wurtzite-type GaN with magnesium substituted on 4.17% and niobium on 2.08% of the cation sites (0 GPa, Ga₄₅Mg₂NbN₄₈ quasirandom supercell, single configuration, one polar domain) was studied in r2SCAN+rVV10, where its clamped-ion piezoelectric constant e33 equals -0.86 C/m², its internal-strain part of the piezoelectric constant e33 equals 1.72 C/m² and its clamped-ion elastic constant C33 equals 450 GPa.
Within one-shot HSE06 on r2SCAN+rVV10 orbitals and geometries, an m-HfO₂ (011) slab in vacuum (P21/c, 8 cation layers) (-3% in-plane biaxial strain, unpassivated) (remark: not checked against measurements) is found to have a surface energy (mean of both faces, relative to the equally strained crystal) of 1.59 J/m2, an energy relative to the bulk monoclinic (P21/c) phase without strain of 519.4 meV per cation and an energy of the equally strained crystal that it was cut from relative to the bulk monoclinic (P21/c) phase without strain of 83.3 meV per cation.
Within r2SCAN, a Ga atom (bonded to 4 O; 2.80 Å from the defect) at interstitial H (charge +1; as a hydroxyl; nearest metals Zn at 2.3 Å, Ga at 2.4 Å, Ga at 2.8 Å, Zn at 3.0 Å and Zn at 3.1 Å) in amorphous gallium zinc oxide with an atomic Ga:Zn ratio of 1:2 (remark: such values missed their lab check; a learned potential made the glass; includes a lasting rearrangement of the glass) is found to have a quadrupole coupling C_Q of ⁷¹Ga of 7.3 MHz and a field-gradient asymmetry η of 0.52.
the short-circuited Ru(0001)/Pca2_1-Hf₀.₅Zr₀.₅O₂(111)/Ru(0001) heterostructure (6 cation planes thick, ordered alloy, hcp Ru strained to fit the film, abrupt single-domain model, polarization counted from cubic fluorite, with Y in place of all the outermost cations and 1/2 O removed for each outermost cation at its top interface) was studied in RPBE on r2SCAN+rVV10 geometries (remark: not checked against measurements; such voltages were far off in lab checks, mostly with the wrong sign), where its built-in voltage (top electron barrier minus bottom, at zero displacement field) equals 0.43 V.
Within r2SCAN, an O atom (bonded to 2 In, 1 Ga and 1 Zn; 3.35 Å from the defect) at an O vacancy holding one H (charge +1; as H on metal; the missing O was bonded to 2 In, 1 Ga and 1 Zn; nearest metals Ga at 1.8 Å, In at 2.2 Å, In at 2.3 Å, Zn at 2.4 Å and In at 3.6 Å) in amorphous phase of InGaZnO₄ (270 K/ps quench) (remark: such values missed their lab check; a learned potential made the glass) is found to have a quadrupole coupling C_Q of ¹⁷O of 0.82 MHz and a field-gradient asymmetry η of 0.58.
Within r2SCAN with HSE06 band edges + a polaron self-interaction correction, Nb on Zn's site in wurtzite ZnO (P63mc) (remark: an unsure finite-size correction; such peaks were too low in GaN) is found to have an emission peak if radiative (hole capture at charge +2) of 0.94 eV.
the aqueous conversion of [TiF(H2O)5]²⁺ (octahedral, doublet) to [TiF(H2O)6]²⁺ (pentagonal bipyramidal, doublet) (balanced by liquid water) was studied in ωB97M-V/SMD//B3LYP-D4 with no outer waters (remark: not checked against measurements), where its standard Gibbs energy change at 25 °C equals 28.7 kJ/mol.
A Ga-for-Hf substitution (Ga_{Hf}) in monoclinic HfZrO₄ (HZO) (Pc) (polar orthorhombic phase, Hf and Zr in alternate (001) planes, charge -2, spin 1/2, about C1 symmetry, nucleus: O with 1 Hf at 2.01 Å, 1 Zr at 2.10 Å and 1 Ga at 2.12 Å, 2.12 Å from the atom with the most spin) was studied in DD-PBE0 on HSE06 geometries (remark: this charge is never the stable one), where its isotropic ¹⁷O hyperfine coupling a equals -56.7 MHz, its axial ¹⁷O hyperfine coupling b (A∥ = a + 2b) equals -6.03 MHz, its quadrupole coupling eQVzz/h of ¹⁷O equals 1.99 MHz and its net spin on the atom (in its Voronoi cell) equals 0.048 electrons.